| formula | theory | remark | result |
|---|---|---|---|
| dissociation of adsorbed AlF into adsorbed Al and F on Ru(0001) | harmonic transition-state theory on r²SCAN+rVV10//rev-vdW-DF2 | the same calculation in rev-vdW-DF2 missed its lab check on barriers | log10 of the forward rate constant in s⁻¹ at 200 °C -8.1; log10 of the forward rate constant in s⁻¹ at 300 °C -4.5; log10 of the forward rate constant in s⁻¹ at 400 °C -2.0; log10 of the reverse reaction rate per site in s⁻¹ at unit coverages and 300 °C 10.0; log10 of the reaction probability per gas-surface collision at 300 °C 0.0 |
| the reaction cyclo[CH2CH2CH2CH2CH]* → cyclo[CH2CH2CH2CHCH]* + H* on Si-terminated PtSi(011) (axes b < a < c) | harmonic transition-state theory on optB88-vdW//rev-vdW-DF2 | the same calculation in rev-vdW-DF2 missed its lab check on barriers | log10 of the forward rate constant in s⁻¹ at 200 °C 1.3; log10 of the forward rate constant in s⁻¹ at 300 °C 3.3; log10 of the forward rate constant in s⁻¹ at 400 °C 4.8; log10 of the reverse reaction rate per site in s⁻¹ at unit coverages and 300 °C 1.4 |
| CH3C(C)N* dissociation to CH3CC* + N* at the (321) surface of molybdenum | harmonic transition-state theory on optB88-vdW//rev-vdW-DF2 | the same calculation in rev-vdW-DF2 missed its lab check on barriers | log10 of the forward rate constant in s⁻¹ at 200 °C 3.8; log10 of the forward rate constant in s⁻¹ at 300 °C 5.4; log10 of the forward rate constant in s⁻¹ at 400 °C 6.5; log10 of the reverse reaction rate per site in s⁻¹ at unit coverages and 300 °C -2.0 |
| CH3CHOH* dissociation to CH2CHOH* + H* at the (111) surface of nickel | harmonic transition-state theory on RPBE//rev-vdW-DF2 | - | log10 of the forward rate constant in s⁻¹ at 200 °C 6.9; log10 of the forward rate constant in s⁻¹ at 300 °C 8.0; log10 of the forward rate constant in s⁻¹ at 400 °C 8.7; log10 of the reverse reaction rate per site in s⁻¹ at unit coverages and 300 °C 6.1 |
| the reaction AlH(CH3)2* → AlH(CH3)* + CH3* on Al-terminated θ-CuAl2(001) | harmonic transition-state theory on r²SCAN+rVV10//rev-vdW-DF2 | the same calculation in rev-vdW-DF2 missed its lab check on barriers | log10 of the forward rate constant in s⁻¹ at 200 °C 10.4; log10 of the forward rate constant in s⁻¹ at 300 °C 10.6; log10 of the forward rate constant in s⁻¹ at 400 °C 10.7; log10 of the reverse reaction rate per site in s⁻¹ at unit coverages and 300 °C 10.9; log10 of the reaction probability per gas-surface collision at 300 °C 0.0 |
| surface reaction SiF2* → SiF* + F* on the Si-terminated IrSi(011) surface (axes b < a < c) | harmonic transition-state theory on r²SCAN+rVV10//rev-vdW-DF2 | the same calculation in rev-vdW-DF2 missed its lab check on barriers | log10 of the forward rate constant in s⁻¹ at 200 °C 6.7; log10 of the forward rate constant in s⁻¹ at 300 °C 7.8; log10 of the forward rate constant in s⁻¹ at 400 °C 8.5; log10 of the reverse reaction rate per site in s⁻¹ at unit coverages and 300 °C 9.3; log10 of the reaction probability per gas-surface collision at 300 °C 0.0 |
| H2O* + F* → HF* + OH* step on the (211) surface of Rh | harmonic transition-state theory on RPBE//rev-vdW-DF2 | the saddle is mainly another motion than the bond's breaking | log10 k_fwd (s⁻¹ per site, unit coverages) at 200 °C 8.7; log10 k_fwd (s⁻¹ per site, unit coverages) at 300 °C 9.1; log10 k_fwd (s⁻¹ per site, unit coverages) at 400 °C 9.4; log10 of the reverse reaction rate per site in s⁻¹ at unit coverages and 300 °C 10.0 |
| decomposition of adsorbed Al(N(CH3)2)3F to adsorbed Al(N(CH3)2)2F and adsorbed N(CH3)2 on IrAl(110) terminated by both Al and Ir | harmonic transition-state theory on optB88-vdW//rev-vdW-DF2 | the same calculation in rev-vdW-DF2 missed its lab check on barriers | log10 of the forward rate constant in s⁻¹ at 200 °C 9.7; log10 of the forward rate constant in s⁻¹ at 300 °C 10.3; log10 of the forward rate constant in s⁻¹ at 400 °C 10.7; log10 of the reverse reaction rate per site in s⁻¹ at unit coverages and 300 °C 4.8 |
| the reaction MoOI4* → MoI4* + O* on Si-terminated hexagonal MoSi2(10-11) | harmonic transition-state theory on optB88-vdW//rev-vdW-DF2 | the same calculation in rev-vdW-DF2 missed its lab check on barriers; the saddle has no imaginary mode on a rigid slab; further bonds break past the saddle | log10 of the forward rate constant in s⁻¹ at 200 °C 9.7; log10 of the forward rate constant in s⁻¹ at 300 °C 10.2; log10 of the forward rate constant in s⁻¹ at 400 °C 10.6; log10 of the reaction probability per gas-surface collision at 300 °C 0.0 |
| the reaction AlCpCl* → Al(Cp)* + Cl* on Al/Sc-terminated Al3Sc(111) | harmonic transition-state theory on optB88-vdW//rev-vdW-DF2 | the same calculation in rev-vdW-DF2 missed its lab check on barriers | log10 of the forward rate constant in s⁻¹ at 200 °C 10.6; log10 of the forward rate constant in s⁻¹ at 300 °C 11.0; log10 of the forward rate constant in s⁻¹ at 400 °C 11.3; log10 of the reverse reaction rate per site in s⁻¹ at unit coverages and 300 °C 10.6 |
| the reaction SiH4* + Cl* → SiH3* + HCl* on Si-terminated TaSi2(10-12) | harmonic transition-state theory on optB88-vdW//rev-vdW-DF2 | the same calculation in rev-vdW-DF2 missed its lab check on barriers; only an estimate, as no saddle converged | log10 k_fwd (s⁻¹ per site, unit coverages) at 200 °C -2.8; log10 k_fwd (s⁻¹ per site, unit coverages) at 300 °C 0.2; log10 k_fwd (s⁻¹ per site, unit coverages) at 400 °C 2.3; log10 of the reverse reaction rate per site in s⁻¹ at unit coverages and 300 °C 6.2 |
| scission of surface-bound NH2NH into surface-bound NH2 and NH on Ir(211) | harmonic transition-state theory on r²SCAN+rVV10//rev-vdW-DF2 | the same calculation in rev-vdW-DF2 missed its lab check on barriers | log10 of the forward rate constant in s⁻¹ at 200 °C 7.0; log10 of the forward rate constant in s⁻¹ at 300 °C 8.4; log10 of the forward rate constant in s⁻¹ at 400 °C 9.3; log10 of the reverse reaction rate per site in s⁻¹ at unit coverages and 300 °C -9.7 |